First-principles data

β-Al0.75In0.25GaO3/β-(Al0.25Ga0.75)2O3 interface on β-Al0.75In0.25GaO3(010) by a dielectric-dependent hybrid + SOC => conduction band offset ΔE_c (positive if lower in β-Al0.75In0.25GaO3) -0.0474 eV, calculated band gap E_g of β-Al0.75In0.25GaO3 5.55 eV, calculated band gap E_g of β-(Al0.25Ga0.75)2O3 5.45 eV
GeF4 (germanium(IV) fluoride) (I-43m) by r²SCAN => ion-clamped dielectric constant (r²SCAN) 1.93
hexagonal WN (0001) on rhombohedral NiS (10-11) by r²SCAN+rVV10 => ideal work of separation 3.38 J/m2, minimum distance across the interface d_min 2.34 Å, contact potential -0.133 eV
Al1 As1 S1 Zn1 (Pmn2_1) by r²SCAN => incompressibility 74 GPa
Fe4 Mn1 Ti1 (F-43m) by r²SCAN => net magnetic moment μ 1.89 μB per atom
tetragonal AlInP2 (100) [zincblende (110)] on rhombohedral CdCN2 (01-12), fit 3 by r²SCAN+rVV10 => ideal work of separation 0.735 J/m2, minimum distance across the interface d_min 1.80 Å, interface dipole Δ 1.22 eV
Cu1 Sc3 Si2 (Pnma) by r²SCAN => relative mass increase Δm/m_0 for the first Ni uptake step 28.8 %
bcc Na (110) on tetragonal WSi2 (101), fit 4 by r²SCAN+rVV10 => ideal work of separation 1.60 J/m2, minimum distance across the interface d_min 2.75 Å, contact potential -2.20 eV
WTe2/Mo0.5W0.5S2 van der Waals heterostructure by HSE06 with r²SCAN's spin-orbit shift => calculated band gap E_g of Mo0.5W0.5S2 2.05 eV, calculated band gap E_g of WTe2 1.14 eV
fcc Al (100) on α-Ge3N4 (10-10) by r²SCAN+rVV10 (remark: this method failed a lab check: work of separation) => ideal work of separation 2.66 J/m2
BaBiO3 (barium bismuth oxide) (Pm-3m) by r²SCAN => D_calc 7.83 g/cm³, signed distance to the hull of all other phases (positive above) 28 meV per atom, cohesion energy 4.51 eV atom⁻¹, density of states at the Fermi level 0.16 per eV per atom; vs expt.: BaBiO3 (orthorhombic): density 7.88 g/cm³
hexagonal Ti2InN (0001) contact on orthorhombic KNbO3 (010) by r²SCAN+rVV10 with HSE06 band edges (remark: this method failed a lab check: a barrier's change between two metals on one substrate) => barrier height Φ_Bn -0.149 eV, barrier height Φ_Bp 3.44 eV
ScOBr on GaS by HSE06 with r²SCAN's spin-orbit shift => calculated band gap E_g of GaS 3.30 eV, calculated band gap E_g of ScOBr 4.83 eV
Co2Sn3S3 (R-3) by r²SCAN => work of adhesion to the (001) face of MgO calculated with the r²SCAN meta-GGA 0.08 J/m2, r2SCAN interfacial energy with MgO(001) 2.02 J/m2, wetting ratio on MgO(001) (r2SCAN) 0.04
Fm-3m SrSe(100) on F-43m SiC(100) by r²SCAN+rVV10 => minimum distance across the interface d_min 2.01 Å
Pnma SnS(100) on Pnma BaH2(001) by r²SCAN+rVV10 => ideal work of separation 0.663 J/m2, minimum distance across the interface d_min 1.98 Å, interface dipole Δ 1.85 eV